{"compound": "unfunctionalized TiN(100)", "system": "ordered monolayer of the alkyne C20H38 (R-C≡CH → RCC* + ½ H2, R = octadecyl), coverage 4.48 molecules nm⁻², 2 per surface cell", "method": "rev-vdW-DF2", "remark": "this kind of calculation missed its lab check; such tilts were far too large", "tail tilt ⟨θ⟩ from the surface normal [deg]": 36.5}
{"compound": "pristine Ta(110)", "system": "ordered monolayer of the phosphonic acid C6H2F5O3P (R-PO(OH)2 → RPO3H* + ½ H2, R = pentafluorophenyl), coverage 4.35 molecules nm⁻², 2 per surface cell", "method": "rev-vdW-DF2", "remark": "this kind of calculation missed its lab check; such tilts were far too large", "tail tilt ⟨θ⟩ from the surface normal [deg]": 2}